At the DFT-PBEsol level, TiAg2 (P6/mmm) shows a lowest ω_opt(Γ) (< 0 if imaginary) of 18.15 1/cm, a ρph(300 K) in the ab plane of 34.31 μΩ·cm, a ρc (phonon-limited, 300 K) of 21.23 μΩ·cm, a total EPC strength λ of 0.527 and an average distance an electron travels between collisions at 300 K of 3.996 nm.
According to DFT-r2SCAN, Mg3GeO (Pm-3m) has a lowest ω_opt(Γ) (< 0 if imaginary) of 158.8 1/cm.